First-principles data

## Dy₃GaO₆ (space group Cmc2₁, No. 36)
r2SCAN results
remark: signs depend on the cell's orientation
piezo constant e15: 0.34 C/m²
piezo constant e24: 0.22 C/m²
piezo constant e31: -0.03 C/m²
piezo constant e32: -0.18 C/m²
piezo constant e33: 0.25 C/m²